{"compound": "S-doped Σ11(332)[1-10] symmetric tilt grain boundary in bcc Mo", "system": "1.07 solute atoms per nm²", "method": "RPBE", "remark": "the same calculation in r2SCAN missed its lab check", "impurity segregation energy at its preferred segregation site, relative to its preferred site in bulk molybdenum (negative if bound) [eV]": -1.96}